DFT results

4H-carborundum, As-on-C substitution (AsC), 4H polytype, C(h) site, q = +1, no phonon-carrier scattering, defect concentration 1×10²⁰ cm⁻³
functional: r2SCAN + T-matrix and Boltzmann transport
remark: this method missed its lab check on dopants that give free carriers; the defect's scattering is probably a little low
lattice thermal conductivity at 300 K (perpendicular to c): 194 W/(m K)
lattice thermal conductivity at 300 K (along c): 171 W/(m K)